Simulation summary

## Ta2Nb4FeIr (Pm)
MACE-MPA-0 (machine-learned potential) results
ΔHf: -0.21 eV per atom

## HgIn4As4S (R3m)
MACE-MPA-0+D3(BJ) (machine-learned potential) results
ΔHf: -0.19 eV per atom

## Sn5Si10C (P3m1)
DFT-PBEsol results
ΔHf: 0.26 eV per atom

## Co3Pt2Fe3 (R-3m)
DFT-PBEsol results
ΔHf: 0.04 eV per atom

## Ni3AgSn2Sb (Cm)
DFT (r2SCAN) results
ΔHf: -0.06 eV per atom

## Na2YSbTe4 (P2/m)
hybrid DFT (HSE06) results
ΔHf: -1.03 eV per atom

## CaCu6Ga2 (P4/mmm)
PET-OMAD-S (machine-learned potential) results
ΔHf: -0.15 eV per atom

## W3MoCu2Ru10 (P4/mmm)
DFT-PBEsol results
ΔHf: 0.09 eV per atom

## Na2La2SbCl5 (I4/mmm)
HSE06+D3(BJ) results
remark: doubtful: it includes the strain energy of another functional's geometry
ΔHf: -1.90 eV per atom

## SrPO3 (I4/mmm)
DFT-PBEsol results
ΔHf: -2.20 eV per atom

## TaPd7 (I4/mmm)
rSCAN results
remark: doubtful: it includes the strain energy of another functional's geometry
ΔHf: -0.34 eV per atom

## MgCd2Zn2O5 (Cm)
BEEF-vdW results
ΔHf: -1.55 eV per atom

## ordered Lu2Si1.5Ge0.5O7 (R-3m)
hybrid DFT (HSE06) results
ΔHf: -3.12 eV per atom

## Ag5GaAs (P4/mmm)
DFT-PBEsol results
ΔHf: 0.06 eV per atom

## Ni5PtAl2 (I4/mmm)
DFT-PBEsol results
ΔHf: -0.50 eV per atom

## Rb2SnCl4 (C2/m)
BEEF-vdW results
ΔHf: -1.73 eV per atom

## C10H7P3 (P-1)
rVV10 results
ΔHf: 0.10 eV per atom

## ordered Zr0.5Ti0.5S2 (C2/m)
rev-vdW-DF2 results
ΔHf: -1.57 eV per atom

## NiCr2S4 (Fd-3m)
PET-OMat-S (machine-learned potential) results
ΔHf: -0.64 eV per atom

## Be3Hg2S3Te2 (I-4m2)
MS2 results
remark: doubtful: it includes the strain energy of another functional's geometry
ΔHf: -0.46 eV per atom

## CoCu3 (I4/mmm)
DFT (r2SCAN) results
ΔHf: 0.12 eV per atom

## AlBiSe (Pnma)
mBEEF results
remark: doubtful: it includes the strain energy of another functional's geometry
ΔHf: -0.49 eV per atom

## HfV3Mg2C2 (P3m1)
DFT-PBEsol results
ΔHf: -0.30 eV per atom

## Hg5ZnSe5Te (Pmm2)
GAM results
ΔHf: -0.12 eV per atom